Calculated properties

1. Zr2W2C3 (space group R-3m): HSE06 calculated bandgap 0.00 eV